Computed values

formula  symmetry  case  method  remark  result
alpha-quartz SiO2  P3221  C on Si's site next to interstitial H, net spin 1 μB at charge 0 and 0 μB at charge -1, in a metastable form at charge 0  DD-r2SCAN  one charge is never the lowest (negative U); such values missed their lab check  Franck–Condon energy EFC in final charge state 0, from the ground-state geometry of initial charge state -1 2.53 eV; Huang–Rhys factor S for relaxation in charge state 0 from the geometry of charge state -1 19; ħω_eff, charge state q = 0, along the 0/-1 configuration coordinate 131 meV; Franck–Condon energy EFC in final charge state -1, from the ground-state geometry of initial charge state 0 3.28 eV; Huang–Rhys factor S for relaxation in charge state -1 from the geometry of charge state 0 30; ħω_eff, charge state q = -1, along the 0/-1 configuration coordinate 107 meV
hafnium silicate  I41/amd  hafnium-site antimony (SbHf), charge -2, spin 1/2, about D2d symmetry, nucleus: Hf with 8 O at 2.03 to 2.39 Å, 3.64 Å from the atom with the most spin, mean of 4 alike  DD-PBE0 on HSE06 geometries  this charge is never the stable one; the isotropic part lacks core polarization  ¹⁷⁷Hf Fermi contact hyperfine interaction -4.09 MHz; axial part (A∥ − A_iso)/2 of the ¹⁷⁷Hf hyperfine tensor -0.63 MHz
wurtzite aluminum nitride  -  complex formed by aluminum-site hafnium and a missing nitrogen atom (HfAl–VN), charge +1, spin 1/2, about Cs symmetry, nucleus: N with 4 Al at 1.88 to 1.91 Å, 3.57 Å from the atom with the most spin, mean of 2 alike  PBEsol on HSE06 geometries  -  isotropic ¹⁴N hfcc 5.42 MHz; ¹⁴N anisotropic hyperfine constant b (A∥ = a + 2b) 0.67 MHz; quadrupolar coupling constant CQ for nitrogen-14 0.46 MHz; Voronoi spin population of the atom 0.015 electrons
Ru(0001) with hcp-site O at one-quarter-monolayer coverage in a (2×2) arrangement  -  band of the skeletal bend at N bonded to two C and two Ru (mixed with the motion of the slab's own bonds; the 3rd highest in wavenumber of 3 such; one mode per cell) at the reacting site after the step Ti(NMe2)4 → Ti(NMe2)3* + NMe2*, 1.0 nm² cell  r2SCAN+rVV10  not checked against measurements; the product may have lower forms  IR intensity per cell with the field normal to the surface 0.2 km/mol